DFT results

Compound	Symmetry	Case	Functional	Volume [Å³/atom]
Ba-Ca-Hg-Al compound BaCaHg2Al2	P-3m1, No. 164	-	SevenNet-l3i5 (machine-learned potential)	28.2
Pt3Se4Te2	P3m1, No. 156	at 2 GPa	HSE06+D3(BJ)	19.8